DFT results

At the DFT (r2SCAN) level, NiInGe (Cmce) shows an atomic volume of 16.6 Å^3/atom.